Simulation summary

We ran transition-state theory on rev-vdW-DF2//r2SCAN+rVV10 on the reaction O-H* + Si3H8 → O-SiH(SiH3)2* + H2 on methylated amorphous SiO2 with 2.8 Si-CH3/nm² and 1.4 OH/nm² (model of SiOCH) (cell footprint 1.45 nm², gas pressure set to 10 Pa) (remark: this method missed its lab check on sticking probabilities; one patch of a glass that a learned potential made; the slab may have a lower form) and found that its Arrhenius activation energy of the reaction from the adsorbed state at 250 °C is 1.46 eV, its common logarithm of the forward reaction rate coefficient (per second, from the adsorbed state) at 250 °C is -2.0, its log10 of the reverse rate constant in s⁻¹ at 250 °C is -9.7 and its log10 of the reactive uptake coefficient at 250 °C is -15.1. When Li at the Si position in 4H-silicon carbide (4H, Si(k) site, neutral charge state, 3 unpaired electrons, defect concentration 1×10²⁰ cm⁻³, 300 K, RTA) is calculated with PBEsol (partly with r2SCAN force constants) + T-matrix and Boltzmann transport (remark: the same calculation in r2SCAN missed its lab check; leaves out scattering by the defect's spin or reorientation; the change in the bonds probably reaches beyond the atoms calculated; from a small supercell, whose images affect the defect strongly), the frequency up to which the spectral thermal conductivity integrates to 50% of κ_lat is 2.6 THz and the phonon MFP Λ at κ_cum/κL = 50% is 1100 nm.